SI2 [P42/mnm] was studied in PBE0, where its calculated smallest direct gap equals 2.565 eV. LaYAl2O6 [P4/mmm] (at 7.5 GPa) was studied in GGA-PBE, where its calculated electronic band gap equals 3.19 eV.